Simulation summary

| Compound | Space group | Case | experimental value | Method | Remark | Surface energy per unit area [J/m²] |
|---|---|---|---|---|---|---|
| RhAl$_3$(11-20) | P-6m2, No. 187 | slab thickness = 5.8 Å | - | MACE-MPA-0 (machine-learned potential) | - | 1.30 |
| Zr$_3$Ta$_2$C$_5$(100) | R-3m, No. 166 | slab thickness = 11.2 Å | - | r²SCAN | doubtful: it includes the strain energy of another functional's geometry | 4.26 |
| TiSiO$_4$(100) | Cmmm, No. 65 | slab thickness = 15.6 Å | - | GGA-PBE | doubtful: it includes the strain energy of another functional's geometry | 0.63 |
| Li2PdGa | F-43m | (110) surface, 12.8 Å film | - | GGA-PBE | - | 0.99 |
| α-Fe(110) | - | slab thickness = 16.0 Å | Fe (Im-3m): mean surface energy = 1.95 J/m² (in ultra high vacuum or helium) | EAM (force field) | - | 1.43 |
| CdMgTe$_2$(11-20) | P3m1, No. 156 | slab thickness = 7.0 Å | - | GGA-PBEsol | doubtful: it includes the strain energy of another functional's geometry | 0.30 |
| TlAs(110) | F-43m, No. 216 | slab thickness = 13.5 Å | - | MACE-MPA-0 (machine-learned potential) | - | 0.26 |
| HfZrRu$_2$Sb$_2$(11-20) | R3m, No. 160 | slab thickness = 4.4 Å | - | GGA-PBE | doubtful: it includes the strain energy of another functional's geometry | 1.44 |
| In2AsP | P3m1 | (11-20) surface, 6.3 Å film | - | r²SCAN | - | 0.61 |
| MgZnSe$_2$(110) | P4/mmm, No. 123 | slab thickness = 13.6 Å | - | GGA-PBE | - | 0.23 |
| HfNiSi$_2$(100) | Pmn2$_1$, No. 31 | slab thickness = 7.7 Å | - | optB88-vdW | doubtful: it includes the strain energy of another functional's geometry | 1.40 |
| NbAs(100) | I4$_1$md, No. 109 | slab thickness = 5.2 Å | - | rev-vdW-DF2 | doubtful: it includes the strain energy of another functional's geometry | 2.55 |
| Sc2InN3 | P-3m1 | (10-10) surface, 11.1 Å film | - | GGA-PBEsol | - | 2.92 |
| ScTaGe$_4$(110) | F222, No. 22 | slab thickness = 6.6 Å | - | WC | doubtful: it includes the strain energy of another functional's geometry | 1.52 |
| PtInAl(110) | F-43m, No. 216 | slab thickness = 8.8 Å | - | PET-MAD-S 1.6 (machine-learned potential) | - | 1.10 |
| Ag3Ge | P-6m2 | (11-20) surface, 5.7 Å film | - | GGA-PBE | doubtful: it includes the strain energy of another functional's geometry | 0.83 |
| wurtzite CdS(10-10) | - | slab thickness = 14.3 Å | - | Stillinger-Weber (force field) | - | 0.80 |
| HfVO4 | Cmmm | (010) surface, 13.3 Å film | - | revPBE | doubtful: it includes the strain energy of another functional's geometry | 0.41 |
| AgPt$_3$Au$_2$(100) | C2, No. 5 | slab thickness = 7.0 Å | - | rev-vdW-DF2 | doubtful: it includes the strain energy of another functional's geometry | 1.44 |
| Hf$_2$ZrC$_3$(001) | Immm, No. 71 | slab thickness = 4.9 Å | - | GGA-PBEsol | - | 3.98 |
| Sb$_4$Se$_3$Te$_3$(010) | C2/m, No. 12 | slab thickness = 6.2 Å | - | DFT-LDA | doubtful: it includes the strain energy of another functional's geometry | 0.71 |
| CoNi | P-6m2 | (11-20) surface, 4.9 Å film | - | PET-OMat-S (machine-learned potential) | - | 2.50 |
| Li3Au | Fm-3m | (110) surface, 11.0 Å film | - | MACE-MPA-0 (machine-learned potential) | - | 0.54 |
| D022 VNi$_3$(100) | - | slab thickness = 7.0 Å | - | PET-OMat-S (machine-learned potential) | - | 2.69 |